First-principles data

NaIBr<sub>2</sub> (#194) by r²SCAN => direction-averaged optical dielectric constant 3.602, long-wavelength refractive index n<sub>∞</sub> averaged over polarisation directions 1.898
CaSr<sub>3</sub>S<sub>3</sub>O (#123) by GGA-PBEsol => direction-averaged optical dielectric constant 4.833, long-wavelength refractive index n<sub>∞</sub> averaged over polarisation directions 2.198, birefringence (n<sub>e</sub> − n<sub>o</sub>) -0.001
Na2BeGeSeS3 (P1) by GGA-PBEsol => direction-averaged optical dielectric constant 5.245, long-wavelength refractive index n<sub>∞</sub> averaged over polarisation directions 2.290
PdRb<sub>2</sub>F<sub>6</sub> (#164) by HLE16 => direction-averaged optical dielectric constant 2.251, long-wavelength refractive index n<sub>∞</sub> averaged over polarisation directions 1.500, birefringence (n<sub>e</sub> − n<sub>o</sub>) -0.043